Calculated properties

We ran r2SCAN meta-GGA on a pair made of substitutional N on the O site and substitutional N on the O site in rhombohedral LAO (charge +3, C1 symmetry, atom: one of the defect's two N, with 1 N, 1 Al and 2 La as neighbours) and found that its largest principal self-force constant with all other atoms frozen is 93.8 eV/Å², its on-site force constant along the intermediate principal axis (all other atoms fixed) is 8.54 eV/Å² and its smallest eigenvalue of the on-site force-constant matrix with all other atoms held fixed is 4.75 eV/Å².